DFT results

We ran r²SCAN on P_Te (site 2 of 3) in a sheet of Hf₂S₃TaTe₃ (sublattice concentration 1/9) and found that its work function is 4.83 eV.
When a (110)-oriented surface of AuRu₂Sc₃ (space group P4/mmm) (9.2 Å thick film) is calculated with GGA-PBEsol, the work function is 4.08 eV.
When the (11-20) surface of CaYSeS (space group R3m) (5.9 Å film) is calculated with r²SCAN, the work function is 2.35 eV.
We ran HSE on a (100)-oriented surface of Ag₃Au₈ (space group C2/m) (8.8 Å thick film) and found that its work function is 4.76 eV.